DFT results

Within r²SCAN, the (10-11) face of MoAs (molybdenum monoarsenide) (space group P-6m2) is found to have a surface energy of 1.60 J/m2.
Within r²SCAN, the (0001) face of Sr₃Al₂O₆ (tristrontium aluminate) (space group R32) (remark: perhaps lowered by a distortion) is found to have a surface energy of 1.19 J/m2.
The (010) face of CaV₂O₆ (calcium metavanadate) (space group Pbcn) was studied in r²SCAN, where its surface energy equals 0.59 J/m2.
The (210) face of beta-NaFeO2-type zinc germanium nitride was studied in r²SCAN, where its surface energy equals 1.93 J/m2.
The (100) surface of Zr2Ru5SiB2 (space group P4/mbm) was studied in r²SCAN, where its surface energy equals 2.77 J/m2.
The (110) surface of Ni2Te3O8 (space group C2/c) was studied in r²SCAN, where its surface energy equals 0.44 J/m2.
The (110) surface of BeSnAsP (space group Cc) was studied in r²SCAN (remark: may be polar), where its surface energy equals 0.98 J/m2.
The (10-11) face of Zr₂O (space group P312) was studied in r²SCAN, where its surface energy equals 1.95 J/m2.
The (10-11) face of Sc₁₆O₁₅ (space group R-3m) was studied in r2SCAN+rVV10, where its surface energy equals 1.55 J/m2.
Within r²SCAN, the (110) surface of pyrochlore Sc2Si2O7 (space group Fd-3m) is found to have a surface energy of 1.36 J/m2.
The (211) face of Ca₂AgInTe₄ (space group I-42m) was studied in r2SCAN+rVV10, where its surface energy equals 0.37 J/m2.
Within r²SCAN, the (11-21) face of ScMgIn (space group P-62m) is found to have a surface energy of 1.07 J/m2.
The (211) face of MgFeIr (space group Imma) was studied in r²SCAN, where its surface energy equals 1.75 J/m2.
Within r2SCAN+rVV10, the (100) surface of Ba2ZnWO6 (space group Fm-3m) is found to have a surface energy of 1.40 J/m2.
Within r²SCAN, the (110) face of HfTi₂O₆ (space group Pbcn) is found to have a surface energy of 1.12 J/m2.
The (100) face of Gd₂ZrO₅ (space group C2/c) was studied in r²SCAN, where its surface energy equals 1.08 J/m2.
Within r²SCAN, the (201) surface of SrAg2Ga (space group Pnma) is found to have a surface energy of 0.75 J/m2.
Within r²SCAN, the (01-1) surface of NaCa7(O2)8 (space group P1) is found to have a surface energy of 0.64 J/m2.
The (201) surface of TbRhAs (space group Pnma) was studied in r²SCAN, where its surface energy equals 1.34 J/m2.
Within r²SCAN, the (0001) face of D024 HfPt₃ is found to have a surface energy of 1.97 J/m2.
The (10-14) face of ZnIn₂SnO₆ (space group R3) was studied in r2SCAN+rVV10 (remark: may be polar), where its surface energy equals 1.58 J/m2.
The (100) face of Sc₅In (space group Cmmm) was studied in r²SCAN, where its surface energy equals 1.26 J/m2.
Within r²SCAN, the (111) face of Ti₃Pd₇ (space group C2/m) is found to have a surface energy of 1.99 J/m2.
The (130) face of Hg₂CdTe₂Se (space group Imm2) was studied in r2SCAN+rVV10, where its surface energy equals 0.31 J/m2.
Within r²SCAN, the (10-12) face of Pu₂Sn (space group P6₃/mmc) is found to have a surface energy of 1.02 J/m2.
Within r²SCAN, the (210) face of FeB-type manganese monoboride is found to have a surface energy of 2.48 J/m2.
Within r²SCAN, the (113) face of MoNiB₂ (space group Pnma) (no spin) is found to have a surface energy of 2.70 J/m2.
Within r²SCAN, the (100) face of RaTi₂O₅ (space group Pnma) is found to have a surface energy of 0.79 J/m2.
Within r2SCAN+rVV10, the (11-20) face of SrAlGeH (space group P3m1) is found to have a surface energy of 1.10 J/m2.
The (120) surface of Cs3AuSn4 (space group Pmmn) was studied in r²SCAN, where its surface energy equals 0.22 J/m2.
Within r²SCAN, the (1-33) face of Ti₄Ta₂Nb₅ (space group P-1) is found to have a surface energy of 2.18 J/m2.
The (10-1) face of RhHf₇O₁₆ (space group P1) was studied in r²SCAN (remark: may be polar), where its surface energy equals 1.46 J/m2.